compound & space group & system & theory & V/N [Å³/atom] \\
\hline
W3Mo3Pt2 & P-4m2 & +1.2% biaxial strain in the (001) plane & EAM (force field) & 17.0 \\